Simulation summary

crystal & space group & system & functional & result \\
\hline
L12 VRh$_3$ & - & +1.6% uniaxial strain along [001] & DFT (PBEsol) & density 11.12 g/cm³; mean distance to the nearest neighbour 2.650 Å; shortest distance from V to its first shell of neighbours 2.650 Å; longest distance from V to its first shell of neighbours 2.678 Å; mean transverse strain -0.460 % \\
Ti6CN5 & P2/m & - & DFT (PBE) & density of states within about 0.4 eV of the Fermi level 0.379 states/eV per atom \\
Ca$_2$ZrTiO$_6$ & Fm$\bar{3}$m, #225 & - & hybrid DFT (HSE06) & calculated band gap 4.0 eV \\
YScO$_3$ & R$\bar{3}$c, #167 & on the lattice of YLuO3 & DFT (PBEsol) & electron effective mass 0.59 electron masses \\